{"formula": "Pt2CuAu", "sg": "C2/m", "xc": "r2SCAN", "distance between the nearest platinum and copper atoms [Å]": 2.69, "distance between the nearest copper and gold atoms [Å]": 2.75}
{"formula": "Zn3Al2", "sg": "R-3m, no. 166", "xc": "r2SCAN", "NN Zn–Zn separation [Å]": 2.71, "NN Al–Al separation [Å]": 2.78}
{"formula": "Y3Pt4Si4", "sg": "Immm", "xc": "r2SCAN", "distance between the nearest platinum and silicon atoms [Å]": 2.35, "NN Si–Si separation [Å]": 2.36, "distance between the nearest yttrium and platinum atoms [Å]": 3.10, "distance between the nearest yttrium and silicon atoms [Å]": 3.11}
{"formula": "K2TbScTe4", "sg": "P2/m, no. 10", "xc": "r2SCAN+rVV10", "distance between the nearest scandium and tellurium atoms [Å]": 2.98, "distance between the nearest terbium and tellurium atoms [Å]": 3.08, "distance between the nearest potassium and tellurium atoms [Å]": 3.42}
{"formula": "Li2HfTiIr2Sn2", "sg": "P-4m2, no. 115", "xc": "r2SCAN", "distance between the nearest lithium and tin atoms [Å]": 2.70, "distance between the nearest lithium and titanium atoms [Å]": 2.70, "distance between the nearest iridium and tin atoms [Å]": 2.73, "distance between the nearest titanium and iridium atoms [Å]": 2.73, "distance between the nearest hafnium and iridium atoms [Å]": 2.77}
{"formula": "Ba2Cu2FeF12", "sg": "P-1", "xc": "r2SCAN+U", "distance between the nearest copper and fluorine atoms [Å]": 1.86, "distance between the nearest iron and fluorine atoms [Å]": 1.90, "distance between the nearest barium and fluorine atoms [Å]": 2.70}
{"formula": "C3H9F6N3O2V2", "sg": "P2221", "xc": "r2SCAN+U+rVV10", "distance between the nearest nitrogen and hydrogen atoms [Å]": 1.03, "distance between the nearest carbon and hydrogen atoms [Å]": 1.08, "distance between the nearest vanadium and oxygen atoms [Å]": 1.59, "distance between the nearest hydrogen and fluorine atoms [Å]": 1.69, "distance between the nearest vanadium and fluorine atoms [Å]": 1.91}
{"formula": "Pt7Ge2Sb", "sg": "I4/mmm, no. 139", "xc": "r2SCAN", "distance between the nearest platinum and germanium atoms [Å]": 2.52, "distance between the nearest platinum and antimony atoms [Å]": 2.81}
{"formula": "MgZn3Sb3", "sg": "R-3, no. 148", "xc": "r2SCAN", "distance between the nearest zinc and antimony atoms [Å]": 2.70, "distance between the nearest magnesium and antimony atoms [Å]": 3.00}
{"formula": "Hf2V3Fe", "sg": "R-3m, no. 166", "xc": "r2SCAN", "distance between the nearest vanadium and iron atoms [Å]": 2.51, "distance between the nearest hafnium and vanadium atoms [Å]": 2.93}
{"formula": "Cs2KAsBr6", "sg": "Fm-3m, no. 225", "xc": "r2SCAN+rVV10", "distance between the nearest arsenic and bromine atoms [Å]": 2.63, "distance between the nearest potassium and bromine atoms [Å]": 3.05, "distance between the nearest cesium and bromine atoms [Å]": 4.03}
{"formula": "Ba3InRu2O9", "sg": "P-3m1, no. 164", "xc": "r2SCAN", "distance between the nearest ruthenium and oxygen atoms [Å]": 1.95, "distance between the nearest indium and oxygen atoms [Å]": 2.14, "distance between the nearest barium and oxygen atoms [Å]": 2.87}